First-principles data

* a vacancy of O at the 180° domain wall on (100) in polar orthorhombic (Pca21) HfO2, with the tetragonal pattern kept and the polar layers in register, charge +2, defect at (0.25, 0.25, 0.25) of the non-polar parent's cell, 4-fold O site, one defect per 51 Å² of wall, wall moving with oxygen staying in its cation tetrahedron: r2SCAN on r2SCAN+rVV10 geometries (remark: not checked against measurements; the fixed cell favours places midway through a step; depends on the cell's width; uncorrected for its images' field, which can attract the wall) domain-wall step barrier through the defect, easier direction 0.049 eV, energy barrier for the DW to step through the point defect, hard direction of motion 0.282 eV, overall energy barrier for the domain wall to pass the defect, easier direction 0.608 eV, largest overall uphill energy for the domain wall to get past the defect, harder of the two directions 0.627 eV
* B-for-Al substitution at the (10-10) 180° domain wall of wurtzite-structure AlN, zigzag IDB*, ε_xx = ε_yy = +4% with z along the polar axis, charge q = 0, 1 defect per 94 Å² of domain wall, wall displaced as a flat plane: r2SCAN+rVV10 (remark: not checked against measurements; the path didn't fully converge) domain-wall step barrier through the defect, easier direction 1.924 eV, energy barrier for the DW to step through the point defect, hard direction of motion 1.952 eV, overall energy barrier for the domain wall to pass the defect, easier direction 2.064 eV, largest overall uphill energy for the domain wall to get past the defect, harder of the two directions 2.065 eV
* Y-for-Al substitution at the (21-30) 180° domain wall of wurtzite-structure AlN, kinked IDB* (one kink per 2½ cells) advancing by kink motion, +4% biaxial strain in the plane normal to the polar axis, defect charge 0, wall area per defect 83 Å²: r2SCAN+rVV10 (remark: not checked against measurements) domain-wall step barrier through the defect, easier direction 0.486 eV, energy barrier for the DW to step through the point defect, hard direction of motion 0.503 eV, overall energy barrier for the domain wall to pass the defect, easier direction 0.852 eV, largest overall uphill energy for the domain wall to get past the defect, harder of the two directions 0.899 eV, activation energy for motion of an equal area of pristine domain wall 0.665 eV
* Ta-for-Al substitution at the (10-10) 180° domain wall of wurtzite-structure AlN, zigzag inversion domain wall IDB*, defect charge +2, one defect in every 185 Å² of wall plane, wall held planar throughout its motion: r2SCAN on r2SCAN+rVV10 geometries (remark: not checked against measurements; uncorrected for its images' field, which can attract the wall) domain-wall step barrier through the defect, easier direction 5.152 eV, energy barrier for the DW to step through the point defect, hard direction of motion 5.328 eV, overall energy barrier for the domain wall to pass the defect, easier direction 6.122 eV, largest overall uphill energy for the domain wall to get past the defect, harder of the two directions 6.123 eV
* La substituting for Hf paired with an O vacancy at the 180° domain wall on (010) in polar orthorhombic (Pca2₁) Hf0.5Zr0.5O2, with tetragonal displacements inverted across the wall and no slip of the polar layers, giving local Pbca order, alternating cation planes normal to c, defect associate of charge +1 occupying (0, 0, 0) and (0.25, -0.25, -0.25) in reduced coordinates of the nonpolar parent, 3-fold oxygen site, 53 Å² of wall per associate, wall motion taking oxygen across the cation plane: r2SCAN+rVV10 (remark: not checked against measurements; the defect partly reverses its neighbours; the defect changes its form as the wall passes; a layer can be half reversed, so the wall's places are only nominal; a lower path may be missing; a lower form on the path isn't counted; a well on the path isn't counted; an upper bound; uncorrected for its images' field, which can attract the wall) domain-wall step barrier through the defect, easier direction 1.271 eV, energy barrier for the DW to step through the point defect, hard direction of motion 1.513 eV
* Nb_Li defect at the (11-20) 180° domain wall in R3c LiTaO3, on the Y wall with the defect in charge state +4 at (0.25, 0.25, 0.25) of the paraelectric parent's rhombohedral cell, one defect every 81 Å² of wall: r2SCAN+rVV10 (remark: not checked against measurements; the periodic cell distorts the wall's potential step; uncorrected for its images' field, which can attract the wall) domain-wall step barrier through the defect, easier direction 1.050 eV, energy barrier for the DW to step through the point defect, hard direction of motion 1.069 eV, overall energy barrier for the domain wall to pass the defect, easier direction 1.069 eV, largest overall uphill energy for the domain wall to get past the defect, harder of the two directions 1.113 eV
* Sc-for-Ga substitution at the (21-30) 180° domain wall of wurtzite-structure GaN, IDB*-type boundary kinked every 2½ cells, advancing by displacement of its kinks, defect in the 0 charge state, 87 Å² of wall per defect: r2SCAN+rVV10 (remark: not checked against measurements) domain-wall step barrier through the defect, easier direction 0.934 eV, energy barrier for the DW to step through the point defect, hard direction of motion 0.939 eV, overall energy barrier for the domain wall to pass the defect, easier direction 1.266 eV, largest overall uphill energy for the domain wall to get past the defect, harder of the two directions 1.298 eV, activation energy for motion of an equal area of pristine domain wall 1.138 eV
* substitutional zirconium at the Hf site in the 180° polarization domain wall lying on (100) in Pca2_1 Hf0.5Zr0.5O2, with the tetragonal pattern reversed and the polar layers in register, cations ordered in planes that alternate along c, charge 0, defect at (0, 0, 0) of the non-polar parent's cell, one defect per 51 Å² of wall, wall moving with oxygen crossing the cation plane: HSE06 on r2SCAN+rVV10 geometries (remark: not checked against measurements) domain-wall step barrier through the defect, easier direction 0.064 eV, energy barrier for the DW to step through the point defect, hard direction of motion 0.083 eV, overall energy barrier for the domain wall to pass the defect, easier direction 0.134 eV, largest overall uphill energy for the domain wall to get past the defect, harder of the two directions 0.139 eV, activation energy for motion of an equal area of pristine domain wall 0.106 eV